Formula & Symmetry & Case & Functional & Remark & Result \\
\hline
adsorbed CH$_3$CHCHC(CH$_3$)O → adsorbed CH$_3$CCHC(CH$_3$)O + adsorbed H on θ-CuAl$_2$(101) with Al/Cu termination & - & - & r2SCAN+rVV10//rev-vdW-DF2 & the same calculation in rev-vdW-DF2 missed its lab check & activation barrier from the adsorbed reactant 1.28 eV; energy of the transition state relative to the gas-phase reactant -0.88 eV \\
titanium replacing one cobalt atom in the outermost layer of the (110) surface of CoSi$_2$ terminated by cobalt and silicon & - & - & RPBE on rescaled rev-vdW-DF2 geometries & the same calculation in rev-vdW-DF2 missed its lab check on pure metals & substitution energy (Ti taken from solid Ti, Co returned to ferromagnetic solid Co) 0.32 eV \\
reaction Si(OH)$_3$-OTi(OH)$_3$ + HF$_2$⁻ (aqueous Si–O cleavage, Ti silicate cluster model) & - & 3 further explicit waters, etchant at 1 mol/L, associative path & PBE0-D3(BJ)/SMD//B3LYP-D4 & this method missed its lab check; includes the metal's uptake of water; the metal may hold too few waters; forms with a further bridge, which can be much lower, were left out & Gibbs energy of the reactant complex relative to the separated reactants (25 °C) -4.0 kJ/mol; Gibbs energy of the first transition state relative to the separated reactants (Si-F forms, 25 °C) 39.1 kJ/mol; Gibbs energy of the intermediate relative to the separated reactants (adduct, 25 °C) 12.9 kJ/mol; Gibbs energy of the product complex relative to the separated reactants (25 °C) 8.8 kJ/mol \\
alpha-quartz SiO$_2$ & P3$_2$21 & Li–Ga complex ($\mathrm{Li_{i}}$–$\mathrm{Ga_{Si}}$), charge -1, spin 1/2, about C1 symmetry, nucleus: O with 1 Si at 1.57 Å and 1 Ga at 1.88 Å, 1.88 Å from the atom with the most spin & DFT-HSE06 & this charge is never the stable one & principal ¹⁷O hyperfine value (smallest in size) -99.9 MHz; principal ¹⁷O hyperfine value (middle in size) -101 MHz; principal ¹⁷O hyperfine value (largest in size) -158 MHz; core-polarization part of the isotropic ¹⁷O hyperfine coupling 14.1 MHz \\
Si0.5Ge0.5(100), with OH on each dimer's Si and H on its Ge, on alternate sides of the row & - & band of the antisymmetric Hf-Cl stretch of Cl bonded to Hf (mixed with the motion of the slab's own bonds; 2 modes per cell) at the reacting site after the step O-H* + HfCl4 → O-HfCl3* + HCl, 1.2 nm² cell & r2SCAN+rVV10 & one random arrangement of the alloy; the product may have lower forms; less sure, as it couples to atoms that were held & harmonic wavenumber (intensity-weighted mean) 387 cm-1; harmonic wavenumber with D in place of H 388 cm-1 \\
cubic Pt & Fm$\bar{3}$m & in tension along [100], other stresses relaxed & RPBE & sensitive to the electronic smearing & true tensile stress (at 1% tensile strain) 1.17 GPa; true tensile stress (at 2.5% tensile strain) 3.07 GPa; true tensile stress (at 5% tensile strain) 6.25 GPa \\
amorphous 1:1:2 indium-gallium-zinc oxide & - & O vacancy with one H 4.3 Å away (charge 0; as H on metal; the missing O was bonded to 2 In and 2 Zn; the metals nearest to the vacant site are Zn at 1.9 Å, In at 2.1 Å, Zn at 2.2 Å, Zn at 2.6 Å and Zn at 3.2 Å) & DFT-r2SCAN & not checked against measurements; a learned potential made the glass; it may ionize in a larger cell; this form is never the stable one in HSE06 & standard deviation of the whole ESR pattern from In, Ga and H hyperfine splittings 138.3 mT; standard deviation of the whole ESR pattern from In, Ga and H hyperfine splittings (without the nucleus that adds most) 20.0 mT; participation ratio of the spin (as a share of a cell of about 160 atoms) 0.106 \\
Os & P63/mmc & Au migration by the vacancy mechanism, on Os's site, paired with a vacancy of Os & RPBE on r2SCAN geometries & not checked against measurements & migration barrier (within the (001) plane) 2.99 eV; upper bound on the migration barrier (in all three dimensions) 3.20 eV; top of the highest hop in which the guest moves (above the lowest guest-vacancy pair) 1.66 eV; solute-vacancy binding energy (positive if they attract) 0.61 eV \\
amorphous In-Zn oxide (In:Zn = 5:1) & - & O atom (bonded to 1 In and 3 Zn; 3.86 Å from the defect) at interstitial H (charge -1; as a hydroxyl; nearest metals Zn at 2.5 Å, Zn at 2.7 Å, In at 2.8 Å, In at 2.8 Å and In at 2.9 Å) & DFT-r2SCAN & such values missed their lab check; a learned potential made the glass; it may ionize in a larger cell; metals trap two of the electrons, and in HSE06 such forms are almost never as stable as charge +1 & quadrupole coupling C_Q of ¹⁷O -2.89 MHz; field-gradient asymmetry η 0.64 \\
amorphous Ga2O3 & - & Ga atom (bonded to 4 O; 3.20 Å from the defect) at an O vacancy (charge +2; the missing O was bonded to 3 Ga; nearest metals Ga at 1.9 Å, Ga at 2.2 Å, Ga at 2.9 Å, Ga at 3.0 Å and Ga at 3.2 Å) & LAK on r2SCAN geometries & such values missed their lab check; a learned potential made the glass; includes a lasting rearrangement of the glass & quadrupole coupling C_Q of ⁷¹Ga 20.7 MHz \\
amorphous 5:1:3 indium-gallium-zinc oxide & - & O atom (neighbours Zn at 1.92 Å (which has 4 O), Zn at 1.97 Å (4 O), Zn at 2.00 Å (4 O), In at 2.32 Å (6 O)), defect-free, quenched sample 5 & LAK ΔSCF on r2SCAN geometries & not checked against measurements; a learned potential made the glass & core-level O 1s binding-energy shift (relative to its element's mean in the defect-free film) -0.08 eV \\
MgO(100) at zero adsorbate coverage & - & reaction Mg* + 2 iPrOH(g) → Mg vacancy holding 2 H + Mg(OiPr)2(g) at a top Mg atom (originally bonded to 5 O), 1.41 nm² cell & HSE06-D3(BJ)//r2SCAN+rVV10 & r2SCAN+rVV10 missed its lab check on which materials etch & overall reaction energy per atom removed 3.07 eV \\
amorphous indium zinc oxide with an atomic In:Zn ratio of 1:3 & - & H atom (neighbours Zn at 1.64 Å (which has 3 O), Zn at 1.65 Å (3 O); nearest O at 2.67 and 2.73 Å) at an O vacancy holding one H (charge -1; as H on metal; the missing O was bonded to 1 In and 3 Zn; nearest metals Zn at 1.9 Å, Zn at 2.0 Å, Zn at 2.1 Å, In at 2.2 Å and Zn at 3.1 Å) & LAK on r2SCAN geometries & such values missed their lab check, which had only other elements; a learned potential made the glass; it may ionize in a larger cell; metals trap two of the electrons, and in HSE06 such forms are almost never as stable as charge +1 & quadrupole coupling C_Q of ²H 0.084 MHz; field-gradient asymmetry η 0.26 \\
Hf$_{0.5}$Zr$_{0.5}$O$_2$:(Sc,H) in the polar Pca2₁ phase, 6.25% cation-site Sc and 3.12% anion-site H & - & stress-free, one quasi-random Hf15Zr15Sc2O62H2 cell, single domain, axis 1 the long one and 3 along the polarization as counted from fluorite & r2SCAN+rVV10 & not checked against measurements & elastic constant C11 385 GPa; elastic constant C22 391 GPa; elastic constant C33 388 GPa; elastic constant C23 129 GPa; elastic constant C13 114 GPa; elastic constant C12 148 GPa \\
Mo & Im$\bar{3}$m & ordered alloy with Sb substituting for 1 of 16 Mo atoms, neutral Mo15Sb cell of symmetry Pm-3m, in tension along [100], other stresses relaxed & DFT-PBEsol & - & true tensile stress (at 15% tensile strain) 22.1 GPa \\
orthorhombic Mo$_2$C & Pbcn & boron trapped by the carbon vacancy, B next to 6 Mo, including the vacancy's formation, B taken from B2H6 with release of H2, removed C referred to the pure element & r2SCAN+rVV10 on rescaled r2SCAN geometries & not checked against measurements & solution energy (without zero-point energy) 0.02 eV; solution energy (with zero-point energy from r2SCAN) -0.30 eV \\
a 6-layer stack of BN in Ab Bc Ab Bc Ab Bc stacking & - & sites lettered from the bottom, anions in capitals & rev-vdW-DF2 & not checked against measurements; this method probably binds layers somewhat too strongly & interlayer binding energy (per interface) 21.44 meV/Å² \\
individual Mg atom on an uncovered GaAs(110) substrate & - & - & HSE06//r2SCAN+rVV10 & the same calculation in r2SCAN+rVV10 missed its lab check on barriers & hopping diffusion barrier in the second easiest direction 1.315 eV \\
perovskite BaZrO$_3$:Cd (1 Cd_Ba per 8 f.u.) & - & stress-free, space group Pm, pseudocubic axes a ≤ b ≤ c & DFT-PBEsol & not checked against measurements; includes local shifts around the defects & mean polar displacement of Zr along a 0.000 Å; mean polar displacement of Zr along b 0.022 Å; mean polar displacement of Zr along c 0.046 Å \\
the reaction AlH2(Me-amd)* → AlH2* + Me-amd* on Al/Ru-terminated RuAl(110) & - & Me-amd: N,N'-dimethylacetamidinate & optB88-vdW//rev-vdW-DF2 & the same calculation in rev-vdW-DF2 missed its lab check; only an estimate, as no saddle converged; further bonds break past the saddle & activation barrier from the adsorbed reactant 1.72 eV; energy of the transition state relative to the gas-phase reactant -2.10 eV \\
monoclinic HfO$_2$ & - & W–Al complex ($\mathrm{W_{Hf}}$–$\mathrm{Al_{Hf}}$), charge -2, spin 3/2, about C1 symmetry, nucleus: W with 6 O at 2.02 to 2.23 Å, part of the defect and with the most spin & DD-PBE0 on HSE06 geometries & transition-metal guests' couplings missed their lab check; the orbital term is left out, and may be large; the isotropic part lacks core polarization & axial ¹⁸³W hyperfine coupling b (A∥ = a + 2b) 1.80 MHz \\
oxygen vacancy with incorporated chlorine near the interface between amorphous HfO$_2$ and the amorphous InGaZnO$_4$ beneath it & - & 5.7 Å into the amorphous HfO2 from interface 1 & DFT-HSE06 & one site in one model; a metastable level; the defect moves or rebonds away from this site; includes a wider rearrangement of the stack; this method missed its lab check & transition level above valence band of amorphous InGaZnO4 (+2/+1) 1.26 eV \\
the gas-phase silylation Pt(MeCp)(CH3)3 + SiHCl3 → Pt(SiCl3)(MeCp)(CH3)2 + CH4 & - & - & ωB97M-V//ωB97X-D3(BJ) & not checked against measurements; part of the path wasn't followed, so the barrier may be higher & activation enthalpy at 298 K (from separated reactants, singlet path) 129.8 kJ/mol \\
clean TaC(100) surface with an adsorbed Ta_2 cluster & - & lowest form found, unreacted with the surface & DFT-PBEsol & the same calculation in r2SCAN+rVV10 missed its lab check; the intact adatom is only metastable & binding energy per atom against isolated adatoms (positive if bound) 1.09 eV; energy to detach one atom as an isolated adatom 2.18 eV \\
gas-phase dissociation Zr(OMe)4(SMe2) → Zr(OMe)4 + Me2S & - & - & r2SCAN-D4//ωB97X-D3(BJ) & not checked against measurements & bond dissociation energy at 0 K 0.41 eV \\
amorphous gallium zinc oxide with an atomic Ga:Zn ratio of 2:1 & - & Zn atom (bonded to 4 O; 3.44 Å from the defect) at an O vacancy (charge 0; the missing O was bonded to 2 Ga and 1 Zn; nearest metals Ga at 1.6 Å, Zn at 1.8 Å, Ga at 2.3 Å, Ga at 2.5 Å and Zn at 3.4 Å) & LAK on r2SCAN geometries & such values missed their lab check; a learned potential made the glass & quadrupole coupling C_Q of ⁶⁷Zn -24.4 MHz \\
amorphous indium gallium oxide with an atomic In:Ga ratio of 1:5 & - & O atom (bonded to 3 Ga; 2.81 Å from the defect) at an O vacancy holding two H (charge +2; as one H on metal and a hydroxyl; the missing O was bonded to 3 Ga; nearest metals Ga at 1.9 Å, Ga at 1.9 Å, Ga at 3.1 Å, Ga at 3.8 Å and Ga at 3.9 Å) & DFT-r2SCAN & not checked against measurements; a learned potential made the glass; without the cell's charged background, about 0.2 eV higher per unit of positive charge; with the core hole its sign may differ & initial-state O 1s binding-energy shift (relative to its element's mean in the defect-free film) 0.60 eV; initial-state O 1s binding-energy shift (relative to the same atom without the defect) 0.13 eV \\
tetragonal Nb$_4$N$_3$ & I4/mmm & Ir incorporated on the Nb sublattice, the lowest of the inequivalent sites & DFT-r2SCAN & not checked against measurements & solution energy (against bulk Ir and bulk Nb) 3.19 eV \\
gas-phase dissociative ionization e⁻ + Pt(MeCp)HMe2 → Pt(MeCp)Me2 + H⁺ + 2 e⁻ & - & - & r2SCAN-D4//ωB97X-D3(BJ) & not checked against measurements & thermochemical threshold energy at 0 K 16.43 eV \\
extra hydrogen atom in an interstitial position near the boundary between HfO$_2$ (amorphous) and MoS$_2$ (monolayer) & - & 0.4 Å into the monolayer MoS2 from interface 2, bonded to 1 O at charge +1, bonded to 1 Hf at charge -1 & HSE06+D3(BJ) & one site in one model; this method missed its lab check & effective correlation energy U (charge 0) -2.51 eV \\
bimolecular gas-phase abstraction step CH$_3$ + Ta(CH$_3$)$_3$Cl$_2$ → CH$_3$Cl + Ta(CH$_3$)$_3$Cl & - & - & CCSD(T)//ωB97X-D3(BJ) & the same calculation in ωB97M-V missed its lab check on transition metals' reaction enthalpies; strong spin-orbit coupling is left out & reaction enthalpy at 298 K 82.0 kJ/mol \\
gas-phase reaction Mo(MeCp)(CO)(NO) + SiH(OSiH3)3 → MoH(Si(OSiH3)3)(MeCp)(CO)(NO) & - & second reactant: a molecular model of a hydride; surface modeled: silica & r2SCAN-D4//ωB97X-D3(BJ) & not checked against measurements; the bond is only partly broken in the product & reaction enthalpy at 298 K -166.9 kJ/mol \\